First-principles data

Formula & Symmetry & Case & Functional & Remark & Result \\
\hline
aqueous [TeF3(OH)] & - & seesaw, singlet & B3LYP-D4/C-PCM with no outer waters & - & highest harmonic vibrational frequency 3690 cm⁻¹ \\
reaction Ni(CH2CHCH2)(Cp)* → Ni(CH2CHCH2)* + (Cp)* on Ni-terminated δ-Ni2Si(100) (axes b < a < c) & - & - & r²SCAN+rVV10//rev-vdW-DF2 & the same calculation in rev-vdW-DF2 missed its lab check; an adsorbate's ring lies on the surface, and has nearly left its metal; the saddle has no imaginary mode on a rigid slab & energy barrier for the surface reaction from the adsorbed initial state 0.26 eV \\
non-polar orthorhombic (Pbcn) HfO2 with Y on 6.25% of the cation sites and Nb on 6.25% of the cation sites & - & clamped to the polar phase's (001) plane at -2% biaxial strain, in its own lowest orientation, one quasi-random Hf28Y2Nb2O64 cell & r²SCAN+rVV10 & - & V/N$_{cation}$ 36.26 Å^3; average in-plane stress (positive = tensile, negative = compressive) -2.5 GPa \\
amorphous ternary oxide containing indium and gallium in a mole ratio of 3 to 1 & - & O atom (bonded to 1 In and 2 Ga; to 3 In and 1 Ga without the defect; 1.88 Å from the defect) at an O vacancy (charge +2; the missing O was bonded to 2 In and 2 Ga; nearest metals Ga at 2.0 Å, Ga at 2.1 Å, In at 2.6 Å, In at 2.7 Å and In at 3.6 Å) & r²SCAN & not checked against measurements; a learned potential made the glass; without the cell's charged background, about 0.2 eV higher per unit of positive charge; with the core hole its sign may differ & initial-state oxygen 1s core-electron binding energy minus its mean value in the film without defects 0.48 eV; initial-state O 1s core-level shift (CLS) from the same atom's binding energy in the pristine structure 0.45 eV \\
β-Si3N4 & P63/m & interstitial Pt, neutral & r²SCAN & - & d_Pt–N (3 nearest N) 2.38 angstrom; Pt–N bond-stretching force constant (3 nearest N neighbours) 1.6 eV/Å² \\
amorphous In-Zn oxide (In:Zn = 1:2) & - & Zn atom (bonded to 4 O; 3.45 Å from the defect) at an O vacancy (charge 0; the missing O was bonded to 1 In and 3 Zn; nearest metals Zn at 1.6 Å, In at 1.6 Å, Zn at 2.2 Å, Zn at 2.8 Å and In at 3.3 Å) & HSE06 on r²SCAN geometries & such values missed their lab check; a learned potential made the glass; it may ionize in a larger cell; the sign means little, as η is near 1 & ⁶⁷Zn NQCC (C_Q) -10.0 MHz \\
AlI$_3$* → AlI$_2$* + I*, Al/Ni-terminated NiAl(110), 3.0 Me-amd nm⁻² precoverage & - & 1.64 nm² cell, Me-amd: N,N'-dimethylacetamidinate & r²SCAN+rVV10//rev-vdW-DF2 & the same calculation in rev-vdW-DF2 missed its lab check on clean surfaces' barriers; any barrier to entering the layer is left out; no saddle, as the path falls straight to the products; the top lies below the separated reactants or products & apparent activation energy along the proposed path, relative to the reactant in the gas phase -0.80 eV \\
tetragonal (P42/nmc) ZrO2 with Pr on 18.8% of the cation sites and compensating vacancies on 4.69% of the O sites & - & stress-free, one quasi-random Zr26Pr6O61 cell & LDA & not checked against measurements; the tetragonal cell is distorted, and is tetragonal only on average; nearer to cubic than to tetragonal & short lattice constant of the pseudocubic cell 5.130 angstrom; intermediate pseudo-cubic cell parameter 5.137 angstrom; longest cell edge in the pseudocubic setting 5.142 angstrom \\
bare C54-phase TiSi$_2$(001) & - & C atom (bonded to H, N and 2 C; one of 2 alike) of intact adsorbed SiH3(NiPr2), adsorption density 0.64 nm⁻² & r²SCAN ΔSCF on r²SCAN+rVV10 geometries & not checked against measurements; the thin slab distorts; the surface is metastable, as it has a lower form; a bond of the surface opens & initial-state part of the C 1s shift (relative to C bonded to H, N and 2 C in gaseous SiH3(NiPr2), after adding the adsorbate-free surface's work function) 0.01 eV \\
clean Mo(110) & - & N atom (bonded to H and 2 C, and to Mo of the surface) of intact adsorbed HNEt2, adsorption density 0.89 nm⁻² & r²SCAN+rVV10 & - & internuclear distance of the nitrogen-hydrogen bond 1.02 angstrom; shortest N–C bond length 1.48 angstrom; maximum bond distance r$_{max}$(N–C) 1.49 angstrom; adsorbate–substrate bond distance d(N–Mo) 2.33 angstrom; z − z(top heavy atom of the adsorbate-free surface) 2.4 angstrom \\
α-quartz silicon dioxide & - & O vacancy defect paired with a S dopant on an O site, charge +1, spin 1/2, about C1 symmetry, nucleus: Si with 3 O at 1.61 to 1.62 Å and 1 S at 2.10 Å, 3.45 Å from the atom with the most spin & PBEsol on HSE06 geometries & this charge is never the stable one & Voronoi spin population of the atom 0.019 electrons \\
wurtzite aluminum nitride & - & Al vacancy defect paired with a Sc dopant on an Al site, charge -2, spin 1/2, about C1 symmetry, nucleus: N with 4 Al at 1.89 to 1.90 Å, 2.89 Å from the atom with the most spin & r²SCAN on HSE06 geometries & in a test radical the isotropic part was over 25% off the all-electron value & isotropic hyperfine parameter A$_{iso}$ of ¹⁴N 4.89 MHz; axial part b of the ¹⁴N hyperfine interaction (A∥ = a$_{iso}$ + 2b) 2.17 MHz \\
4H-silicon carbide & - & F interstitial paired with a Ga dopant on a Si site, 4H polytype, charge 0, on the Si site with 4 C at 1.89 to 1.90 Å, atom: Ga with 1 F at 1.83 Å, 3 C at 1.91 to 1.96 Å and 1 Si at 2.64 Å, part of the defect & r²SCAN & - & net Bader charge on Ga in the ground state 1.36 e \\
hexagonal germania & - & Y dopant on a Ge site paired with a F dopant on an O site, charge -1, spin 1/2, about C1 symmetry, nucleus: Y with 3 O at 2.06 to 2.09 Å and 1 F at 2.16 Å, part of the defect, 3.11 Å from the atom with the most spin & r²SCAN on HSE06 geometries & this charge is never the stable one & Voronoi spin population of the atom 0.040 electrons \\
the aqueous half-reaction [TeO2F(OH)3]²⁻ + 2 H⁺ + 2 e⁻ ⇌ [TeO2F(OH)]²⁻ + 2 H2O & - & - & DLPNO-CCSD(T)/CBS//B3LYP-D4 plus ωB97M-V/SMD solvation with no outer waters & the same calculation in ωB97M-V/SMD missed its lab check; the method's mean absolute error on like measurements is 0.29 V & standard electrode potential vs SHE 1.00 V \\
SrTiO$_3$ glass & - & reaction Ti-O + HF → Ti-F + H-O of one molecule with one Ti-O bond, at a representative 1.8 Å Ti–O bond, attacked Ti coordinated by 4 O, leaving O by 1 Ti and 3 Sr at 109°, 114° and 124° to the bond & PBE0-D3(BJ) on r²SCAN+rVV10 geometries & a learned potential made the glass; the molecule falls apart with no barrier; the attacked bond doesn't fully break & theoretical E$_g$ (supercell, Γ, product state) 5.28 eV \\